First-principles data

- orthorhombic IrInGe (Pnma): r2SCAN absolute value of eQV_zz/h at the germanium nucleus 19.2 MHz, highest pure quadrupole resonance frequency of germanium 3.09 MHz